Computed values

Q: What does PET-MAD-S 1.6 (machine-learned potential) give for a (110) slab of Zr3Pd2Al in P4/mmm (slab thickness = 8.5 Å)?
A: The surface energy σ is 1.57 J m⁻².

Q: What does HSEsol give for a (100) slab of Mn2Hg5 in P4/mbm (slab thickness = 4.9 Å)?
A: The magnetic moment per atom is 1.28 Bohr magnetons per atom.

Task: estimate the TM result for a (110) thin film of K2Li2SnTe4 (around 9 Å in thickness, indices relative to the ordered structure's axes).
Answer: CBM depth below vacuum 3.96 eV

Task: estimate the TASK result for a neutral hydrogen interstitial defect in K2MgCl2I2 in I4/mmm (cell size N_atoms = 35) (remark: doubtful: differences from other cells or methods may come from unequal k-meshes, smearings or other settings).
Answer: maximum site-projected spin moment 0.367 μB

Q: What does MS1 give for yttrium on the barium site in BaCoSi2 in Pmmn (site fraction 1/8)?
A: The D(E) averaged from about 0.4 eV below to about 0.4 eV above E_F is 0.508 states/eV per atom.

Task: estimate the r²SCAN result for the neutral silver vacancy (next to 5 Ag, 2 Al and 5 Cu) in Ag5Cu6Al in Cm (36-atom host supercell, chemical potentials taken from the elemental phases).
Answer: E_form 0.81 eV

Task: estimate the r²SCAN result for the (111) surface of Ni in Fm-3m (8.0 Å film) (remark: doubtful: it includes the strain energy of another functional's geometry).
Answer: surface energy σ 2.12 J m⁻²
In experiments on Ni (Fm-3m), the mean surface energy is 1.82 J/m².

Q: What does PET-OMAD-S (machine-learned potential) give for NbW3 in Fm-3m?
A: The Voigt–Reuss–Hill shear modulus is 98.28 GPa, the Young's modulus (Voigt–Reuss–Hill average) is 261.6 GPa, the C11 is 392.5 GPa, the C12 is 190.0 GPa, the C44 is 96.37 GPa and the Poisson's ratio (Voigt–Reuss–Hill average) is 0.331.